Computed values

We ran r²SCAN+rVV10 on wurtzite AlN alloyed with Sc at 50% of the cation sites ((0001) film biaxially strained by -1%, one Al$_{24}$Sc$_{24}$N$_{48}$ SQS, P reversal in 48 f.u., lowest path found, path unconstrained) and found that its saddle-point volume per cation site is 23.74 Å^3, its axial ratio c/a at the transition state is 1.457 and its calculated E$_{g}$ (at the transition state) is 2.50 eV.